When SSe2 (P1, No. 1) is calculated with r2SCAN+rVV10, the formation energy from the elements is 0.06 eV per atom.

When Ni6ZnZr2 (P-3m1, No. 164) is calculated with DFT-r2SCAN, the formation energy from the elements is -0.33 eV per atom.